| crystal | space group | theory | remark | energy of formation [eV/atom] |
|---|---|---|---|---|
| Al2Lu5YN2 | I4/mmm, no. 139 | r²SCAN | - | -1.07 |
| CdHg4Se4Te | I-4m2 | PBEsol | - | -0.24 |
| Ga2InSc2N5 | C2/m, no. 12 | PBEsol | - | -0.82 |
| NaBGeO4 | I-4 | SevenNet-0 (machine-learned potential) | - | -2.07 |
| CuC2N3 | Cmcm, no. 63 | HSE06+D3(BJ) | - | 0.37 |
| Sr2LaFe3O9 | P-3m1 | PBEsol | - | -2.28 |
| Ni4Pt3Co | P4/mmm, no. 123 | rVV10 | doubtful: it includes the strain energy of another functional's geometry | -0.01 |
| CoZrSi | P21/m, no. 11 | LDA | doubtful: it includes the strain energy of another functional's geometry | -0.86 |